r²SCAN gives RhIrSb6 (C2/m) a theoretical density of 8.42 g/cm^3, an E_hull (compound itself excluded from the hull) of -1 meV/atom and a cohesive energy per atom of 3.90 eV atom⁻¹.
r²SCAN predicts that orthorhombic Fe₅CoB₂ (No. 31) has a theoretical density of 7.61 g/cm^3, an E_hull (compound itself excluded from the hull) of 103 meV/atom, a cohesive energy per atom of 5.19 eV atom⁻¹ and a D(E_F) of 0.50 per eV per atom.